Computed values

[PET-MAD-S 1.6+D3(BJ) (machine-learned potential)] half-Heusler lithium zinc arsenide, under 8 GPa pressure: volume per atom = 15 Å³/atom